Simulation summary

1. Ru2VO6 [Cmmm, orthorhombic]: rMS-RPBEl (remark: doubtful: it includes the strain energy of another functional's geometry) energy relative to the P42/mnm order -4.354 meV/atom
2. MgIr2O6 [P-421m, tetragonal]: LDA (remark: doubtful: it includes the strain energy of another functional's geometry) energy relative to the P42/mnm order 74.87 meV/atom
3. PdTa2O6 [P-421m, tetragonal]: PBEsol energy relative to the P42/mnm order 13.12 meV/atom
4. MgBi2O6 [Cmmm, orthorhombic]: HSE12 (remark: doubtful: it includes the strain energy of another functional's geometry) energy relative to the P42/mnm order 59.92 meV/atom